Computed values

crystal, space group, system, method, αL(300 K) from MD with a universal MLIP [ppm/K]
hexagonal YPt₂B (yttrium platinum boride), "P6₂22, hexagonal", temperature: 1600, "PET-MAD, by classical dynamics at 300 K", 8.8
cubic GeTe, -, temperature: 400, "PET-MAD, by classical dynamics at 300 K", 11.2
CrB-type NiB, -, temperature: 1600, "PET-MAD, by classical dynamics at 300 K", 13.7
hexagonal intermetallic MnAl₃, "P6̄m2, hexagonal", temperature: 1000, "PET-OMat, by classical dynamics at 300 K", 15.5
tetragonal ScNi₂Si₂ (scandium nickel silicide), "I4/mmm, tetragonal", temperature: 1600, "PET-MAD, by classical dynamics at 300 K", 13.1